Simulation summary

Calculations on SiC (Pnnm) (at 9 GPa) with r²SCAN yield a maximum first-shell bond length around carbon of 1.591 angstrom and a volumetric strain of -3.895 %.